Calculated properties

Ge2Si5C5Sn2 (space group R3m), neutral Ge vacancy (site 1 of 2), 42-atom cell
functional: LDA
density of states within about 0.4 eV of the Fermi level: 0.139 states/eV per atom